Computed values

Task: estimate the r²SCAN+rVV10 result for Ta2NiS4 (P-3m1).
Answer: average Bader charge of Ni 0.63 e, average Bader charge of Ta 1.69 e and average Bader charge of S -1.00 e